- Cu2AuIn2 in P3m1, on the lattice of Ni2AuIn2: rev-vdW-DF2 density of states within about 0.2 eV of the Fermi level 0.241 states/eV per atom
- AuZr2 in I4/mmm: PBE density of states within about 0.2 eV of the Fermi level 0.528 states/eV per atom
- Mo2NbTaW2 in Amm2, +2% [010] uniaxial strain, lateral dimensions fixed: PBE density of states within about 0.2 eV of the Fermi level 0.501 states/eV per atom
- C2WZr in R-3m: SCAN density of states within about 0.2 eV of the Fermi level 0.265 states/eV per atom, mean Fermi velocity 6.250 10⁵ m/s
- Au4GaSn in R3: revPBE+D3(BJ) density of states within about 0.2 eV of the Fermi level 0.297 states/eV per atom
- P4S3Se3 in Cm, (001) in-plane biaxial strain of +1.2%: RPBE+D3 (remark: doubtful) density of states within about 0.2 eV of the Fermi level 0.113 states/eV per atom
- CrF4In in P-43m, with the lattice vectors of InTiF4: PBEsol density of states within about 0.2 eV of the Fermi level 1.027 states/eV per atom, spin polarisation near the Fermi level 100 %
- tantalum carbosulfide, 2D sheet: r2SCAN density of states within about 0.2 eV of the Fermi level 0.264 states/eV per atom